First-principles data

Compound  System  Theory  ΔE_sub [eV]
MoSi2-type Ti2Pd  Hf on the Ti site (HfTi), 1 out of 18  r²SCAN+rVV10  0.09